Calculated properties

## CdHfF6 [No. 225], (001) face, 8.4 Å film
r2SCAN+D3(BJ)-ATM results
E_vac − E_VBM: 10.33 eV

## ordered Sr0.5Ca0.5TiO3 [No. 121], (100) face, 10.8 Å film
LDA results
E_vac − E_VBM: 6.58 eV

## In3SeF7, two-dimensional structure
LDA results
remark: doubtful
E_vac − E_VBM: 7.72 eV

## CdGaAsS [R3m], (11-20) surface, 16.2 Å film
HSE06 results
E_vac − E_VBM: 5.77 eV

## HgSbAs [No. 160], (11-20) face, 9.7 Å film
TM results
E_vac − E_VBM: 4.29 eV

## RhTeCl, two-dimensional structure
HSE06 results
E_vac − E_VBM: 6.40 eV

## Ca4FeO5 [No. 87], (110) face, 10.4 Å film
PBEsol+U results
E_vac − E_VBM: 2.27 eV

## ordered Cd0.8Zn0.2Se0.2Te0.8 [No. 160], (11-20) face, 8.9 Å film
HSE06 results
E_vac − E_VBM: 5.87 eV